initially bare Al(111), then modified (added Cl: 1.2 per nm²), recoil ejection of AlCl from the surface, kick along the outward normal to the group fragment of 1 Al and 1 Cl as a whole, which has 6 Al-Al bonds to the surface and whose Al lies 2.18 Å below the highest atom, 0.83 nm² cell at 0 K, one trajectory after a recoil of 2.819 eV
functional: r²SCAN molecular dynamics
rise of the fragment of 1 Al and 1 Cl (at 17.19 fs): 0.50 Å
rise of the fragment of 1 Al and 1 Cl (at 35.85 fs): 1.03 Å
rise of the fragment of 1 Al and 1 Cl (at 57.03 fs): 1.55 Å
rise of the fragment of 1 Al and 1 Cl (at 80.34 fs): 2.01 Å
rise of the fragment of 1 Al and 1 Cl (at 115.4 fs): 2.52 Å
rise of the fragment of 1 Al and 1 Cl (at 162.15 fs): 3.01 Å